Simulation summary

Q: What does rev-vdW-DF2 give for SnSSe/HfSe$_{2}$ heterobilayer (top/bottom) in AbC/BaC stacking, upper layer S-Sn-Se bottom to top (sites lettered from the bottom, anions in capitals, strained to a common lattice) (remark: not checked against measurements; sensitive to the choice of valence shells)?
A: The total energy minus that of the AbC AcB-stacked structure is 8.24 meV per unit cell and the interlayer distance between facing atomic planes is 3.029 Å.